Calculated properties

Calculations on a C atom (in C8H26N4Sn; bonded to 3 H and N; one of 8 alike) of reacted Sn(NMe2)4 (turned into C8H26N4Sn (with H2 from the slab, on O)) on hydroxylated α-quartz SiO2(0001) (9.7 geminal OH/nm²) (areal coverage of 0.70 per square nanometer) with PBEsol ΔSCF on r2SCAN+rVV10 geometries (remark: its lab check passed, but had no case like this; other products may be lower) yield a core-level C 1s binding energy (from the vacuum level of the adsorbate-free surface, calibrated to one measured line) of 291.52 eV.